| compound | symmetry | case | theory | remark | surface energy per unit area [J/m²] |
|---|---|---|---|---|---|
| VCr₂Mn intermetallic | F4̄3m | (110) face, d_slab = 8.0 Å | r²SCAN | doubtful: the run may have ended in a false, metastable or unconverged electronic or spin state | 3.17 |
| Cd2OS | Cm | (010) surface, 5.8 Å film | MACE-MPA-0 (machine-learned potential) | - | 0.47 |
| potassium cadmium chloride (K₂CdCl₄) | C2/m | (100) face, d_slab = 17.2 Å | HSE | - | 0.20 |
| MoPtNi₂ intermetallic | I4/mmm | (100) face, d_slab = 9.3 Å | HSE | doubtful: it includes the strain energy of another functional's geometry | 2.64 |
| lithia (Li₂O) | P4₂/mnm | (101) face, d_slab = 10.0 Å | r2SCAN+D4 | - | 0.98 |
| calcium iridium oxide (CaIr₂O₆) | P3̄1m | (101̄1) face, d_slab = 6.6 Å | PET-OMat-S (machine-learned potential) | - | 0.83 |
| HfCrRuAl intermetallic | F4̄3m | (110) face, d_slab = 19.8 Å | AM05 | doubtful: it includes the strain energy of another functional's geometry | 2.58 |
| PtNi₂ intermetallic | C2/m | (100) face, d_slab = 7.7 Å | MEAM (force field) | - | 2.18 |